Computed values

scandium bismuth selenide (ScBi2Se4) [R-3m]
functional: rVV10
lowest optical phonon at the zone centre (negative if imaginary): 20.75 cm⁻¹